Calculated properties

When Ir2HgLiTe4 (space group #164) is calculated with r2SCAN meta-GGA, the D_calc is 9.18 g cm⁻³, the E_compound − E_competing phases is 55 meV/atom, the cohesive energy E_c is 3.57 eV atom⁻¹ and the DOS at the Fermi level is 0.19 per eV per atom.
When TcN2Cl4 (space group #87) is calculated with r²SCAN+rVV10, the D_calc is 2.95 g cm⁻³, the E_compound − E_competing phases is 152 meV/atom and the cohesive energy E_c is 3.67 eV atom⁻¹.
When CrRb2I4 (space group #64) is calculated with r²SCAN+rVV10, the D_calc is 4.20 g cm⁻³, the E_compound − E_competing phases is 8 meV/atom and the cohesive energy E_c is 2.83 eV atom⁻¹.
We ran optB86b-vdW on IrO2H (space group #58) and found that its D_calc is 11.03 g cm⁻³ and its E_compound − E_competing phases is 145 meV/atom.
When Ba4In2O5Cl4 (space group P4/mmm) is calculated with r2SCAN meta-GGA, the D_calc is 5.27 g cm⁻³, the E_compound − E_competing phases is 55 meV/atom and the cohesive energy E_c is 4.71 eV atom⁻¹.
We ran r²SCAN+rVV10 on α-MnSe (space group Fm-3m) and found that its D_calc is 5.66 g cm⁻³, its E_compound − E_competing phases is 27 meV/atom and its cohesive energy E_c is 3.98 eV atom⁻¹. In experiments on it, the density is 5.55 g/cm³ (288 K) and the cohesive energy is 680 kJ/mol (heats of formation).
We ran DFT (PBE) on SnYLi (space group #186) and found that its D_calc is 5.10 g cm⁻³, its E_compound − E_competing phases is -71 meV/atom, its cohesive energy E_c is 3.67 eV atom⁻¹ and its DOS at the Fermi level is 0.23 per eV per atom.
We ran r²SCAN+D4 on N2IO6Br (space group P1) and found that its D_calc is 3.01 g cm⁻³ and its E_compound − E_competing phases is 58 meV/atom.